Calculated properties

Task: estimate the CCSD(T)//ωB97X-D3(BJ) result for gaseous Si(nBu)Cl3 (name: butyltrichlorosilane).
Answer: adiabatic electron affinity 0.23 eV

Task: estimate the PBE0-D3(BJ)//ωB97X-D3(BJ) result for gaseous Hf(GeH3)(NMe2)3 (name: tris(dimethylamido)(germyl)hafnium) (remark: not checked against measurements; the ion is at best metastable; a dipole-bound anion wouldn't show in this basis).
Answer: adiabatic electron affinity -0.14 eV

Q: What does CCSD(T)//ωB97X-D3(BJ) give for gaseous CoCl2(AsH3) (name: (arsine)dichlorocobalt) (remark: not checked against measurements)?
A: The adiabatic electron affinity (the anion is in loosely held pieces) is 2.11 eV and the anion vertical detachment energy (the anion is in loosely held pieces) is 2.78 eV.

Q: What does ωB97M-V//ωB97X-D3(BJ) give for gaseous Ga(NHtBu)2 (name: bis(tert-butylamido)gallium) (remark: not checked against measurements)?
A: The adiabatic electron affinity is 1.63 eV.

Task: estimate the PBE0-D3(BJ)//ωB97X-D3(BJ) result for gaseous Mo(EtCp) (name: (ethylcyclopentadienyl)molybdenum).
Answer: adiabatic electron affinity 0.96 eV

Q: What does B2GP-PLYP-D3(BJ)//ωB97X-D3(BJ) give for gaseous CrO3 (name: chromium trioxide) (remark: this method's mean absolute error is over its lab check's limit; the double hybrid and the other functionals disagree; spin-contaminated; this method's vertical and adiabatic electronic energies are in an impossible order, so at least one is poor)?
A: The adiabatic electron affinity is 1.84 eV.

Q: What does B2GP-PLYP-D3(BJ)//ωB97X-D3(BJ) give for gaseous InMe2(iPr-amd) (name: (N,N'-diisopropylacetamidinato)dimethylindium) (remark: not checked against measurements; the ion is at best metastable)?
A: The adiabatic electron affinity (the anion is rearranged) is -0.21 eV and the anion vertical detachment energy (the anion is rearranged) is 1.70 eV.

Task: estimate the ωB97M-V//ωB97X-D3(BJ) result for gaseous TiCl4(thf) (name: tetrachloro(tetrahydrofuran)titanium) (remark: not checked against measurements; far from the other functionals).
Answer: adiabatic electron affinity 2.86 eV and anion vertical detachment energy 3.29 eV

Task: estimate the r²SCAN-D4//ωB97X-D3(BJ) result for gaseous FeO (name: iron monoxide).
Answer: adiabatic electron affinity 1.38 eV

Q: What does B2GP-PLYP-D3(BJ)//ωB97X-D3(BJ) give for gaseous Co(CO)4 (name: tetracarbonylcobalt) (remark: not checked against measurements; the double hybrid and the other functionals disagree; spin-contaminated; this method's vertical and adiabatic electronic energies are in an impossible order, so at least one is poor)?
A: The adiabatic electron affinity is 6.33 eV and the anion vertical detachment energy is 6.25 eV.

Q: What does PBE0-D3(BJ)//ωB97X-D3(BJ) give for gaseous RhO2 (name: rhodium dioxide)?
A: The adiabatic electron affinity is 2.57 eV.

Q: What does r²SCAN-D4//ωB97X-D3(BJ) give for gaseous SiF3(iPr-amd) (name: (N,N'-diisopropylacetamidinato)trifluorosilane) (remark: not checked against measurements; the ion is at best metastable; a dipole-bound anion wouldn't show in this basis)?
A: The adiabatic electron affinity is 0.06 eV.